DFT results

formula  symmetry  case  method  remark  configurational energy relative to the ordered P6/mmm structure containing 50% unlike pairs [meV atom⁻¹]
B6ScV2  P6/mmm  P6/mmm ordering, 42% unlike pairs  LAK  doubtful: it includes the strain energy of another functional's geometry  -19.33